Simulation summary

Q: What does PBEsol give for ordered Sn₀.₄Si₀.₁Ge₀.₅ [R3m] (under 0.5 GPa)?
A: The density of states within about 0.2 eV of the Fermi energy is 0.116 states/eV per atom.